{"formula": "unfunctionalized (0001) face of hexagonal La2O3", "case": "surface O atom (bonded to 2 La, and to C of the adsorbate; 1.6 Å above the adsorbate-free surface's top heavy atom) beside reacted hexafluorobutadiene (split into 3 × F (on La) and C4F3 (on La and O)), adsorbate coverage of 0.83 per nm²", "xc": "r2SCAN ΔSCF on r2SCAN+rVV10 geometries", "remark": "its lab check passed, but had no case like this; the substrate's O line converged slowly; other products may be lower", "initial-state part of the O 1s shift (relative to the substrate's own line) [eV]": 3.20}
{"formula": "polar orthorhombic Hf0.25Zr0.75O2 with Si substituting for 3.12% of the cations", "case": "cell and ions relaxed to zero stress, single Zr24Hf7SiO64 SQS cell", "xc": "r2SCAN", "remark": "not checked against measurements", "lattice constant a [Å]": 5.294, "lattice constant b [Å]": 5.049, "lattice constant c [Å]": 5.075}